According to Golden-rule ionisation rates on PBE orbitals with energies corrected to HSE06, a WZ-GaN layer (thickness d = 10 µm, doping N = 6 × 10¹⁵ cm⁻³) has a holes' ionisation threshold of 4.49 eV.